Calculated properties

Q: What does SevenNet-l3i5 (machine-learned potential) give for CuCrF4 in Cmmm?
A: The bulk elastic modulus is 53 GPa.